Within optB88-vdW//rev-vdW-DF2, CHCHO* → C2H2* + O* on Mo(321) (remark: the same calculation in rev-vdW-DF2 missed its lab check) is found to have an Ea from the adsorbed reactant of 0.35 eV.

A C–Ga defect pair (CSi–GaSi) in silicon-I (lowest-energy structure taken separately for each charge) was studied in r2SCAN, where its ΔV_rel (q = -1, EF = EV) equals -21.7 Å³, its V_rel (q = -1, EF = CBM) equals -18.9 Å³, its dE_f/dε_∥ ((001) biaxial strain, tension positive, charge state -1, EF = E_VBM) equals 166 meV/%, its strain derivative of the defect formation energy for uniaxial stress along [110] (tensile strain positive), charge state -1, EF at the VBM, minimum over defect orientations equals 73 meV/% and its maximum strain derivative of the defect formation energy over orientations, uniaxial tension along [110], charge state -1, Fermi level at the VBM equals 82 meV/%.

Within r2SCAN with spin–orbit coupling, Li2La2Ge3 (space group Cmcm) (r2SCAN structure, axes a < c < b) is found to have a Sharvin conductance per unit area through the (111) plane of 0.107 ×10¹⁵ S/m².

Within r2SCAN, an O atom (bonded to 3 In and 1 Ga; 3.30 Å from the defect) at interstitial H (charge -1; as H on metal; nearest metals Zn at 1.7 Å, Ga at 1.9 Å, Zn at 2.6 Å, Ga at 2.9 Å and In at 3.0 Å) in amorphous mixed oxide of indium, gallium and zinc in the atomic proportions 1:2:1 (remark: such values missed their lab check; a learned potential made the glass; usually not the lowest form at this charge; includes a lasting rearrangement of the glass) is found to have a ¹⁷O QCC (C_Q) of -3.11 MHz and a quadrupolar asymmetry of 0.82.

Sn-doped SiGe (F-43m, 6.25% of Ge sites substituted, 1.5×10²¹ cm⁻³) (chemically ordered alloy, periodic neutral impurities, r2SCAN lattice of the undoped host, spin-orbit coupling neglected) was studied in LAK on r2SCAN geometries (remark: not checked against measurements), where its number of free carriers each dopant contributes to the host bands equals 0.00.

Within HSE06 on r2SCAN+rVV10 geometries, the head-to-tail 90° domain wall on (011) in polar orthorhombic (Pca21) Hf0.75Zr0.25O2 (a twin that exchanges b and c, by the operation (a,c,-b), cations ordered with one Zr in each 12-atom cell) (remark: not checked against measurements; the cell's two walls differ) is found to have a wall energy of 563.9 mJ/m² and a barrier to translate the whole wall by one step with each O remaining in its original cation tetrahedron of 119.1 mJ/m².

Mg-Hf co-doped wurtzite GaN with 12.5% Mg and 12.5% Hf on the cation sites (zero pressure, single Ga36Mg6Hf6N48 SQS realization, uniform (no nucleation or domain walls) switching through the layered hexagonal structure) was studied in PBEsol (remark: the same calculation in r2SCAN+rVV10 missed its lab check; real films switch at far lower fields), where its forward-switching intrinsic Ec, from the steepest gradient of the energy–polarization path equals 23.0 MV/cm and its Ec,int from the path's maximum slope, backward direction equals 24.3 MV/cm.

A substitutional Rh impurity at the Ga site (RhGa) in monoclinic gallium oxide (charge 0, on the Ga site with 6 O at 1.94 to 2.07 Å, atom: O with 3 Ga at 1.87 to 2.08 Å and 1 Rh at 2.02 Å, 2.0 Å from the defect) was studied in r2SCAN ΔSCF (remark: such values missed their lab check), where its O 1s core-level shift relative to the same site in the perfect crystal equals 0.13 eV, its O 1s core-level shift with respect to the site-averaged pristine bulk value equals 0.23 eV, its initial-state O 1s binding-energy shift with respect to the corresponding site in the pristine crystal equals 0.33 eV and its screening contribution to the O 1s binding-energy shift with respect to the corresponding site in the pristine crystal equals -0.20 eV.

Within DD-PBE0, nitrogen substituting for oxygen in amorphous InGaZnO4 (at an O site originally bonded to Ga at 1.92 Å, Zn at 2.00 Å, Ga at 2.11 Å, In at 2.25 Å, Fermi level at the conduction band minimum, against ½N2 and ½O2) (remark: a learned potential made the glass; not checked against measurements, and a related check on crystals missed; a single hole may be bound too weakly; one site in one model) is found to have an E_form, charge state 0 of 4.89 eV.

Within ωB97M-V//ωB97X-D3(BJ), gaseous AlCl(PH3) (name: chloro(phosphine)aluminium) is found to have a spin multiplicity of the ground state of 1.

Within LAK, ε-InNi (remark: not checked against measurements) is found to have a Sharvin conductance per unit area through the (0001) plane of 0.904 ×10¹⁵ S/m², a Sharvin conductance per unit area through the (10-10) plane of 0.300 ×10¹⁵ S/m², a Sharvin conductance per unit area through the (11-20) plane of 0.300 ×10¹⁵ S/m², a Sharvin conductance per unit area through the (10-11) plane of 0.696 ×10¹⁵ S/m² and an average Sharvin conductance per unit area over all plane orientations of 0.547 ×10¹⁵ S/m².

Within HSE06-D3(BJ)//r2SCAN+rVV10, the etch step (*O)2SiF2 + H(g) → (*O)SiHF2 + *O• (H• breaking the Si-O back bond, from the Si side; once the site has reacted with 1 HF) on alpha-cristobalite SiO2 (101) surface bearing 4.9 F per square nanometre (surface area of 1.63 nm² per cell) (remark: this method missed its lab check on barriers; semilocal DFT tends to lower or remove radicals' barriers) is found to have an intrinsic barrier from the adsorbed state of 2.59 eV, a saddle-point energy relative to the separated reactants of 2.55 eV, a reverse activation energy from an intermediate of 0.78 eV and a largest cumulative energy rise between any state and a later one on the reaction pathway of 2.59 eV.

Within harmonic transition-state theory on r2SCAN+rVV10//rev-vdW-DF2, the reaction cyclo[CH(SiI2)CHCHCHCH]* → (Cp)* + SiI2* on Si-terminated IrSi(011) (axes b < a < c) (remark: the same calculation in rev-vdW-DF2 missed its lab check on barriers) is found to have a log10 of the forward rate constant in s⁻¹ at 200 °C of 6.6, a log10 of the forward rate constant in s⁻¹ at 300 °C of 7.8, a log10 of the forward rate constant in s⁻¹ at 400 °C of 8.6 and a log10 of the reverse rate constant in s⁻¹ at 300 °C, per site at unit coverages of 9.7.

an O vacancy with added N near the interface of amorphous Al2O3 on amorphous InGaZn4O7 (0.2 Å into the amorphous InGaZn4O7 from interface 2) was studied in r2SCAN (remark: one site in one model; one charge is only metastable; the glass itself may hold the carrier; the same calculation in HSE06 missed its lab check), where its (+2/+1) charge transition level above the VBM of amorphous InGaZn4O7 equals 1.61 eV and its (+1/0) charge transition level above the VBM of amorphous InGaZn4O7 equals -0.10 eV.

free-standing SnO monolayer with O at the Sn site was studied in r2SCAN+rVV10 (remark: the same atoms are lower as another defect; such values missed their lab check), where its (-/2-) CTL above the VBM equals 1.83 eV, its (-/2-) CTL below the CBM equals 1.59 eV and its (-1/-2) charge transition level relative to the vacuum level equals -4.02 eV.

Within ωB97M(2)//PBE0-D3(BJ), the gas-phase reaction [Pb(OtBu)2]2 → 2 Pb(OtBu)2 (remark: not checked against measurements) is found to have a Δ_dissH(298 K) of 179.0 kJ/mol.

Tricarbonyl(trimethylenemethane)ruthenium adsorbed on a full inhibitor layer of methanesulfonic acid (bound by MeSO3H + NH2* → CH3SO3* + NH3; 3.4 per nm²), less one molecule per cell, on a-Si3N4 with 4.3 NH2/nm² and 4.3 NH/nm² (A = 1.16 nm² per cell) was studied in r2SCAN+rVV10 (remark: one patch of a glass that a learned potential made; the slab has a lower form), where its minimum interatomic distance between O of the adsorbed molecule and H of the substrate surface equals 2.28 angstrom, its precursor Ru height relative to the top of the undisturbed layer (highest heavy atom) equals 1.3 angstrom and its net Bader charge of the adsorbed molecule equals -0.01 e.

Within r2SCAN + Landauer transport, W at the Σ7 (0001) twist grain boundary in hcp Ru (substituting for Ru, 2.26 solute atoms per nm²) (remark: this method missed its lab check on pure metals' clean boundaries; may not be converged) is found to have an excess specific resistance relative to the clean boundary of 0.060 fΩ m², an areal resistance of 0.687 fΩ m², a mean electron reflectance of 53.7 % and a Landauer conductance per unit area of 0.7811 ×10¹⁵ S/m².

Within r2SCAN with HSE06 band edges, a substitutional Au impurity at the Zr site (AuZr) in m-zirconia is found to have a maximum stable charge state, q_max of 1 e and a lowest stable charge state of -3 e.

Within r2SCAN ΔSCF, an O atom (neighbours Ga at 1.80 Å (which has 4 O), In at 2.14 Å (6 O), In at 2.22 Å (6 O)) in amorphous In-Ga oxide (In:Ga = 1:1) (defect-free, quenched sample 4) (remark: not checked against measurements; a learned potential made the glass) is found to have an EB(O 1s) − ⟨EB(O 1s, defect-free film)⟩ of -0.62 eV.

a free pair of neutral arsenic and thallium atoms (lowest electronic state found, relative to the separated-atom limit) was studied in scalar-relativistic LDA (remark: not checked against measurements), where its interaction potential at an internuclear distance of 0.35 Å equals 9176.8 eV, its interaction potential at an internuclear distance of 0.4 Å equals 6328.2 eV, its interaction potential at an internuclear distance of 0.45 Å equals 4471.1 eV, its interaction potential at an internuclear distance of 0.5 Å equals 3187.1 eV, its interaction potential at an internuclear distance of 0.6 Å equals 1688.7 eV and its interaction potential at an internuclear distance of 0.7 Å equals 967.1 eV.

Within r2SCAN+rVV10, benzene adsorbed on bare cubic TaN(100), distorted (coverage 0.65 per nm², intact) (remark: the thin slab distorts; the surface is metastable, as it has a lower form) is found to have a shortest interfacial C-Ta bond, adsorbate C to substrate Ta of 2.29 angstrom, a largest change in carbon-carbon bond length on adsorption of 0.100 angstrom and a largest C-H bond length change, adsorbed minus free molecule of 0.012 angstrom.

A surface Ni atom (bonded to 4 Si, and to N of the adsorbate; level with the adsorbate-free surface's top heavy atom) beside adsorbed atomic N on bare NiSi (010) substrate (Pnma axes, b < a, c) (adsorbate coverage of 0.89 per nm²) was studied in PBEsol ΔSCF on r2SCAN+rVV10 geometries (remark: its lab check passed, but had no case like this; the thin slab distorts; the surface is metastable, as it has a lower form), where its Ni 2p3/2 binding energy shift relative to the substrate peak equals -0.95 eV.

P on Si's site next to a vacancy of Si in 4H-SiC (space group P63mc) (4H polytype, charge 0, Cs symmetry) was studied in PBEsol at r2SCAN's lattice (remark: the ground state's spin is unsure), where its average distance between the defect P atom and 2 neighboring C atoms equals 1.791 angstrom.

Within PBE0-D3(BJ)//ωB97X-D3(BJ), the gas-phase dissociative electron attachment e⁻ + Ge(dmamp) → Ge⁻ + dmamp (dmamp: 1-dimethylamino-2-methyl-2-propoxo) (remark: not checked against measurements) is found to have a thermochemical onset at 0 K of 2.83 eV.

Within r2SCAN, a Mg–Si defect pair (MgHf–SiHf) in monoclinic hafnium oxide (space group P21/c, no. 14) (q = -2) is found to have a Bader effective charge of an individual O atom at a distance of 1.0 Å from the defect center of -1.51 e, a Bader effective charge of an individual O atom at a distance of 1.7 Å from the defect center of -1.51 e, a partial charge q from Bader analysis of one O atom 2.5 Å away from the defect center, the lower in signed value of 2 types there of -1.50 e, a partial charge q from Bader analysis of one O atom 2.5 Å away from the defect center, the higher in signed value of 2 types there of -1.39 e, a Bader effective charge of an individual O atom at a distance of 2.7 Å from the defect center of -1.32 e and a Bader effective charge of an individual O atom at a distance of 2.8 Å from the defect center of -1.40 e.

the aqueous cleavage of the Si-O bond of Si(OSiH3)(OH)2-OSiH3 (a cluster model of SiO2) by H3PO4 with H3O⁺ (3 further explicit waters, etchant at 1 mol/L, its parts already together, associative path) was studied in ωB97M-V/SMD//B3LYP-D4 (remark: this method missed its lab check), where its electronic energy ΔE of the prereaction complex referenced to the free reactants equals -50.1 kJ/mol, its TS1 electronic energy relative to the free reactants (Si-O bond forms) equals -15.8 kJ/mol, its ΔEel (separated reactants → INT1 adduct) equals -22.5 kJ/mol, its relative electronic energy of TS2 (H transfer, separated reactants as zero) equals -11.5 kJ/mol, its electronic energy ΔE of intermediate 2 (adduct) referenced to the free reactants equals -15.0 kJ/mol and its electronic energy of the silicon–oxygen bond cleavage transition state (TS3) referenced to the infinitely separated reactants equals -7.7 kJ/mol.

Within r2SCAN with spin–orbit coupling, BeAu (space group P213, no. 198) (relaxed using the r2SCAN functional) is found to have a Sharvin conductance per unit area through the (001) plane of 0.494 ×10¹⁵ S/m², a Sharvin conductance per unit area through the (110) plane of 0.499 ×10¹⁵ S/m² and a Sharvin conductance per unit area through the (111) plane of 0.504 ×10¹⁵ S/m².

a free pair of neutral chromium and lanthanum atoms (lowest electronic state found, relative to the separated-atom limit) was studied in scalar-relativistic LDA (remark: not checked against measurements), where its interaction potential at an internuclear distance of 0.7 Å equals 626.9 eV, its interaction potential at an internuclear distance of 0.8 Å equals 382.1 eV, its interaction potential at an internuclear distance of 0.9 Å equals 229.9 eV, its interaction potential at an internuclear distance of 1 Å equals 137.9 eV, its interaction potential at an internuclear distance of 1.1 Å equals 84.07 eV and its interaction potential at an internuclear distance of 1.2 Å equals 51.48 eV.

A substitutional As impurity at the N site (AsN) in wurtzite aluminum nitride (charge +2, spin 1, about Cs symmetry, nucleus: As with 4 Al at 2.31 to 2.49 Å, part of the defect and with the most spin) was studied in HSE06, where its quadrupole coupling constant e²qQ/h of ⁷⁵As equals -296 MHz, its η_EFG equals 0.03, its net spin within the atom's Voronoi cell equals 0.972 electrons, its integrated s spin density inside the atomic PAW sphere equals 0.011 electrons, its net p-electron spin within the atom's projector augmented-wave sphere equals 0.601 electrons and its d-projected spin magnetization within the atom's PAW sphere equals 0.004 electrons.

Within DLPNO-CCSD(T)/CBS//B3LYP-D4 plus ωB97M-V/SMD solvation, the aqueous cleavage of the Si-C bond of Si(OH)3-CH2OH (a cluster model of a low-k film, as made or after a plasma) by acid hydrolysis with H3O⁺ (3 additional explicit water molecules, 1 M etchant, dissociative pathway) (remark: this method missed its lab check; probably too high, as the hydronium must stay beside the bond) is found to have a ΔG‡ at 25 °C (maximum rise in G from the reactants or any prior minimum) of 196.3 kJ/mol and a lg(k/s⁻¹) per bond from Eyring theory at 25 °C and c(etchant) = 1 mol/L of -21.6.

Within r2SCAN+rVV10, a free-standing (010) film of 6 cation layers cut from monoclinic (P21/c) Hf0.5Zr0.5O2 (Hf and Zr in alternate planes, with 2 NH3 taken up on each face per 27 Å² cell) (remark: not checked against measurements; sensitive to the arrangement of H) is found to have a ⟨d(NH2–cation)⟩ for NH2 shared by 2 cations (higher-vacuum-level surface) of 2.24 angstrom, an atoms-in-molecules (AIM) charge averaged over NH2 species bonded to 2 cations on the face with the higher-lying vacuum level of -0.60 e, a mean bond length of NH3 with 1 nearest-neighbour cation at the face of higher vacuum energy of 2.46 angstrom, a mean net charge per NH3 from Bader analysis (bound to 1 cation, higher-vacuum-level face) of 0.05 e, an average bond length of 2-fold coordinated O at the surface with the higher vacuum level of 2.03 angstrom and an average Bader charge of 2-fold cation-coordinated oxygen at the higher-vacuum-level surface of -1.28 e.